Calculated properties

trigonal NiAg2In3 in P3m1, No. 156 by WC => average DOS within approximately ±0.2 eV of the Fermi level 0.403 states/eV per atom
HfMoSeTe3 in P-6m2 by r2SCAN+rVV10 => ΔEf -0.66 eV atom⁻¹
monoclinic Al4N3As in Cm, No. 8 by vdW-DF2 => calculated band gap 0.00 eV
monoclinic MgAl2Nb6C3 in Cm, No. 8, 67% unlike-species pairs, Cm ordering by PET-MAD-S 1.6 (machine-learned potential) => cell volume per atom 14.9 Å³ per atom